Simulation summary

crystal	case	theory	remark	result
substitutional fluorine impurity (F_O) in amorphous In-Ga-Zn-O of composition In:Ga:Zn = 3:1:1	at an O site originally bonded to Ga at 1.83 Å, In at 2.07 Å, In at 2.20 Å, Fermi level at the conduction band minimum, against ½F2 and ½O2	DD-PBE0	a learned potential made the glass; not checked against measurements; one site in one model	formation energy (charge +1) -0.79 eV
a-In-Ga-O (In:Ga = 1:2) containing an O_i defect	at a site where it rests at charge 0 as a peroxide ion, with O bonded to Ga at 1.95 Å, In at 2.36 Å, and O bonded to Ga at 1.91 Å, In at 2.17 Å, Fermi level at the conduction band minimum, against ½O2	DFT-HSE06	a learned potential made the glass; not checked against measurements, and a related check on crystals missed; one site in one model; includes a lasting rearrangement of the glass	formation energy (charge -2) -1.38 eV
NH2 on acac-precovered Ir(111) (1.9 acac/nm²)	1.61 nm² cell, acac: acetylacetonate	optB88-vdW//rev-vdW-DF2	the same calculation in rev-vdW-DF2 missed its lab check on clean surfaces	formation energy (against NH3(g) and H2(g)) -0.35 eV
Pt(CH2CHCH2)(CH2CCH2) adsorbed on Pt(111)	-	rev-vdW-DF2	this method missed its lab check	formation energy (against Pt(s), CH4(g) and H2(g)) 4.79 eV
MoO2(CH3)Br adsorbed on the Mo(111) surface	-	r2SCAN+rVV10//rev-vdW-DF2	the same calculation in rev-vdW-DF2 missed its lab check	formation energy (against Mo(s), HBr(g), CH4(g), H2O(g) and H2(g)) -5.37 eV
TaBr2 adsorbate on TaSi2(10-12), Si-terminated	-	rev-vdW-DF2	this method missed its lab check	formation energy (against Ta(s), HBr(g) and H2(g)) -3.12 eV
CH2C* on mixed Ru/Si-terminated RuSi(110) (CsCl structure)	-	RPBE//rev-vdW-DF2	the same calculation in rev-vdW-DF2 missed its lab check	formation energy (against CH4(g) and H2(g)) 2.97 eV
Ti(CH3CH(CH3)O)2(NH) adsorbed on N/Ti-terminated TiN(100)	-	optB88-vdW//rev-vdW-DF2	the same calculation in rev-vdW-DF2 missed its lab check	formation energy (against Ti(s), CH4(g), H2O(g), NH3(g) and H2(g)) -0.92 eV